First-principles data

formula, system, method, remark, isotropic part of the ⁷⁵As hyperfine interaction [MHz], axial component T of the As-75 hyperfine tensor (A∥ = a_iso + 2T) [MHz]
cubic GaAs, "(Si_As + Zn_Ga) complex, charge -1, spin 1/2, about C3v symmetry, nucleus: As with 1 Zn at 2.43 Å and 3 Ga at 2.43 to 2.44 Å, 4.02 Å from the atom with the most spin, mean of 3 alike", PBEsol on HSE06 geometries, the isotropic part lacks core polarization; in a test radical the isotropic part was over 25% off the all-electron value, 18.2, 12.5